First-principles data

We ran scalar-relativistic CCSD(T) on the osmium–bismuth neutral-atom pair in isolation (classical trajectories on the repulsive branch of the lowest potential curve found, at the stated c.m. energy) (remark: not checked against measurements; less sure, as one determinant describes the pair poorly) and found that its momentum-transfer cross section (at 100 eV) is 6.14 Å² and its momentum-transfer cross section (at 300 eV) is 4.07 Å².
We ran scalar-relativistic MP2 on the indium–iridium neutral-atom pair in isolation (classical trajectories on the repulsive branch of the lowest potential curve found, at the stated c.m. energy) (remark: not checked against measurements) and found that its momentum-transfer cross section (at 100 eV) is 5.52 Å² and its momentum-transfer cross section (at 300 eV) is 3.65 Å².
When the chlorine–vanadium neutral-atom pair in isolation (classical trajectories on the repulsive branch of the lowest potential curve found, at the stated c.m. energy) is calculated with scalar-relativistic LDA (remark: not checked against measurements), the momentum-transfer cross section (at 100 eV) is 3.12 Å², the momentum-transfer cross section (at 300 eV) is 1.87 Å², the momentum-transfer cross section (at 1000 eV) is 0.912 Å² and the momentum-transfer cross section (at 3000 eV) is 0.412 Å².
We ran scalar-relativistic MP2 on the oxygen–selenium neutral-atom pair in isolation (classical trajectories on the repulsive branch of the lowest potential curve found, at the stated c.m. energy) (remark: not checked against measurements) and found that its momentum-transfer cross section (at 100 eV) is 2.49 Å², its momentum-transfer cross section (at 300 eV) is 1.50 Å², its momentum-transfer cross section (at 1000 eV) is 0.701 Å² and its momentum-transfer cross section (at 3000 eV) is 0.313 Å².
We ran scalar-relativistic PBE0 on the vanadium–lutetium neutral-atom pair in isolation (classical trajectories on the repulsive branch of the lowest potential curve found, at the stated c.m. energy) (remark: not checked against measurements) and found that its momentum-transfer cross section (at 100 eV) is 3.93 Å², its momentum-transfer cross section (at 300 eV) is 2.53 Å², its momentum-transfer cross section (at 1000 eV) is 1.45 Å² and its momentum-transfer cross section (at 3000 eV) is 0.783 Å².
We ran scalar-relativistic ωB97M-V on the germanium–yttrium neutral-atom pair in isolation (classical trajectories on the repulsive branch of the lowest potential curve found, at the stated c.m. energy) (remark: not checked against measurements) and found that its momentum-transfer cross section (at 100 eV) is 4.43 Å², its momentum-transfer cross section (at 300 eV) is 2.69 Å², its momentum-transfer cross section (at 1000 eV) is 1.44 Å² and its momentum-transfer cross section (at 3000 eV) is 0.766 Å².
We ran scalar-relativistic MP2 on an isolated pair of neutral As and Bi atoms (lowest electronic state found, classical scattering by the repulsive part of the potential, by centre-of-mass energy) (remark: not checked against measurements) and found that its momentum-transfer cross section (at 100 eV) is 5.13 Å² and its momentum-transfer cross section (at 300 eV) is 3.32 Å².
When an isolated pair of neutral Co and Kr atoms (lowest electronic state found, classical scattering by the repulsive part of the potential, by centre-of-mass energy) is calculated with scalar-relativistic MP2 (remark: not checked against measurements; less sure, as one determinant describes the pair poorly; far from CCSD(T), as second order isn't enough), the momentum-transfer cross section (at 100 eV) is 3.71 Å², the momentum-transfer cross section (at 300 eV) is 2.35 Å², the momentum-transfer cross section (at 1000 eV) is 1.31 Å² and the momentum-transfer cross section (at 3000 eV) is 0.663 Å².
When the scandium–thallium neutral-atom pair in isolation (classical trajectories on the repulsive branch of the lowest potential curve found, at the stated c.m. energy) is calculated with scalar-relativistic r²SCAN (remark: not checked against measurements), the momentum-transfer cross section (at 100 eV) is 4.84 Å², the momentum-transfer cross section (at 300 eV) is 2.95 Å², the momentum-transfer cross section (at 1000 eV) is 1.60 Å² and the momentum-transfer cross section (at 3000 eV) is 0.847 Å².
We ran scalar-relativistic r²SCAN on an isolated pair of neutral Cu and Sn atoms (lowest electronic state found, classical scattering by the repulsive part of the potential, by centre-of-mass energy) (remark: not checked against measurements) and found that its momentum-transfer cross section (at 100 eV) is 4.34 Å², its momentum-transfer cross section (at 300 eV) is 2.81 Å², its momentum-transfer cross section (at 1000 eV) is 1.52 Å² and its momentum-transfer cross section (at 3000 eV) is 0.810 Å².
We ran scalar-relativistic MP2 on the phosphorus–argon neutral-atom pair in isolation (classical trajectories on the repulsive branch of the lowest potential curve found, at the stated c.m. energy) (remark: not checked against measurements) and found that its momentum-transfer cross section (at 100 eV) is 3.38 Å², its momentum-transfer cross section (at 300 eV) is 1.86 Å², its momentum-transfer cross section (at 1000 eV) is 0.797 Å² and its momentum-transfer cross section (at 3000 eV) is 0.340 Å².
When the oxygen–niobium neutral-atom pair in isolation (classical trajectories on the repulsive branch of the lowest potential curve found, at the stated c.m. energy) is calculated with scalar-relativistic r²SCAN (remark: not checked against measurements), the momentum-transfer cross section (at 100 eV) is 2.50 Å², the momentum-transfer cross section (at 300 eV) is 1.58 Å², the momentum-transfer cross section (at 1000 eV) is 0.792 Å² and the momentum-transfer cross section (at 3000 eV) is 0.355 Å².